Computed values

PET-OMAD-S+D3(BJ) (machine-learned potential) gives ordered MgS0.8Te0.2 (space group R3m, #160) a C44 of 13.14 GPa.

PBE0@PBE gives a sheet of WMoSe4 an electron affinity of 3.00 eV.

PBE+U gives Sr2CrAl3O8 (space group P21, #4) a magnetization M of 0.21 μB/atom.

DFT (PBE) predicts that indium(III) antimonide-I has an E_f of -0.13 eV atom⁻¹. When InSb (F-43m) is measured, the formation enthalpy is -30.7 kJ/mol (ZnS type, 298 K).

DFT (PBEsol) predicts that Mg2Co3Ni3C2 (space group P-4m2, #115) has a mean atomic volume of 10.5 Å³/atom.

DFT (PBE) gives ordered Hf0.5Zr0.5O2 (space group Cmmm, #65) (+3% [001] uniaxial strain) a lowest zone-centre optic mode frequency (negative when imaginary) of 96.55 cm⁻¹, an average electronic part of the relative permittivity of 4.928 and a direction-averaged n(0) of 2.220.

AM05 predicts that a free-standing 2D crystal of ordered WS1.5Se0.5 (remark: doubtful) has an ionization energy of 5.48 eV.

DFT (PBEsol) predicts that Ti6Co3Al7 (space group Pmm2, #25) (at 15 GPa) has a density of states within about 0.4 eV of the Fermi energy of 0.842 states/eV per atom and a largest local spin magnetic moment μ_spin of 0.001 μB.

DFT-LDA gives Ag4ClI3 (space group P3m1) (+2% uniaxial strain along [11-20], other dimensions held) a hole effective mass (harmonic mean over directions) of 0.562 m_e, a strain energy of 1.460 meV per atom and an applied uniaxial stress (σ > 0 for tension) of 0.816 GPa.

GW (G0W0@LDA) predicts that tetragonal perovskite BTO (+1% equibiaxial strain in (001)) has a computed E_g (direct) of 3.654 eV. As measured, unstrained BaTiO3 (tetragonal, P4mm) has a smallest direct gap of 3.05 eV (single crystal, 298 K, from k^2 extrapolation, optical absorption edge).

DFT-LDA gives PZO (PbZrO3) (space group I4/mcm, #140) a hole effective mass (harmonic mean over directions) of 0.803 m_e.

DFT-LDA predicts that hexagonal sodium antimonide (space group P63/mmc, #194) has a G_H of 14.49 GPa, a polycrystalline Young's modulus (Hill) of 35.96 GPa, a C11 of 49.71 GPa, a C12 of 17.20 GPa and a C13 of 5.10 GPa.

DFT-LDA predicts that SnCdSeTe (space group R3m, #160) (with the lattice vectors of SnGeSeTe) has a density of states within about 0.2 eV of the Fermi energy of 0.154 states/eV per atom and a Fermi velocity averaged over the Fermi surface of 4.889 10⁵ m/s.

HSE06 hybrid DFT gives HfSn3S3Se5 (space group Pm, #6) (remark: doubtful: the step to a band edge, which was taken from another method's bands, may not hold here) a computed bandgap of 0.27 eV.

PBE+D3(BJ) predicts that ordered In0.75Ga0.25Se (space group P3m1, #156) (-2.4% [1-100] uniaxial strain) has a strain energy of 3.080 meV per atom and an applied uniaxial stress (σ > 0 for tension) of -1.444 GPa.

PET-MAD-S 1.6 (machine-learned potential) gives Ga2CS (space group R-3m, #166) an E_f of 0.19 eV atom⁻¹.

PBE+D3(BJ) gives Al2InGa3As6 (space group P31m) (+0.8% biaxial strain in the (0001) plane) an electron band mass of 0.04 m_e.

SevenNet-l3i5 (machine-learned potential) predicts that ordered Cd0.5Zn0.5S (space group P-4m2, #115) (+1% equibiaxial strain in (110)) has a mean atomic volume of 23.2 Å³/atom.

DFT (PBE) gives fcc iron (space group Fm-3m, #225) (remark: not the ground state) a volumetric mass density of 8.804 g/cm3, an average nearest-neighbor distance of 2.461 angstrom, an a of 3.480 angstrom and an avg. NN distance at the Fe site (12 neighbors) of 2.461 angstrom. Experiment gives it a density of 7.65 g/cm³ (γ, fcc, high-temperature phase) and a = 3.59 Å (γ, fcc).

WC predicts that Pb3C2Ge (space group P3m1, #156) (biaxially strained by +1.5% in the (0001) plane, cell otherwise fixed) has a density of states within about 0.2 eV of the Fermi energy of 0.244 states/eV per atom.

PBE0@PBE predicts that InGaPAs (space group P3m1) has a computed E_g (direct) of 1.739 eV.

HSE06@PBE gives ordered Cd0.25Mg0.5Zn0.25O (space group Pm, #6) a computed E_g (direct) of 2.965 eV.

PBEsol+D3 predicts that AgLiSO4 (space group P63, #173) has a mean atomic volume of 12.4 Å³/atom.

RPBE predicts that barium sulphide (BaS) (space group P63/mmc, #194) (wurtzite starting geometry) (remark: doubtful: it includes the strain energy of another functional's geometry) has an E − E_rocksalt of 62.41 meV per atom.

DFT (PBE) predicts that magnesite (MgCO3) (space group R-3c) has a lowest zone-centre optic mode frequency (negative when imaginary) of 202.8 cm⁻¹.

r2SCAN meta-GGA predicts that W3Re (space group Immm, #71) (-0.8% [010] uniaxial strain) has a longest W–neighbour distance in the first coordination sphere of 2.755 angstrom and a mean lateral strain ε_lat of 0.237 %.

DFT (PBEsol) gives a free-standing 2D crystal of ordered W0.75Mo0.25S2 (+2% in-plane uniaxial strain perpendicular to the shortest lattice vector) an ionization energy of 5.83 eV.

rev-vdW-DF2 predicts that CrSBr (space group Pmmn) (at 2 GPa) has a longest Cr–neighbour distance in the first coordination sphere of 2.487 angstrom and a volumetric change of -6.341 %.

DFT (PBEsol) gives In5ScN6 (space group P31m, #157) (with the lattice vectors of In5AlN6) an electron band mass of 0.14 m_e.

AM05 predicts that ordered Sn0.5Ge0.5O2 (space group Cmmm, #65) (+1.5% strain along the [100] axis, no transverse cell relaxation) (remark: without LO-TO splitting) has a highest optical phonon frequency at Γ of 744 cm⁻¹.

DFT (PBE) gives ordered W0.5Mo0.5SSe (space group P3m1, #156) (remark: doubtful: it includes the strain energy of another functional's geometry) an E_f of -0.74 eV atom⁻¹.

DFT (PBE) predicts that Hf3CoAu5 (space group R-3) has a largest local spin magnetic moment μ_spin of 1.460 μB.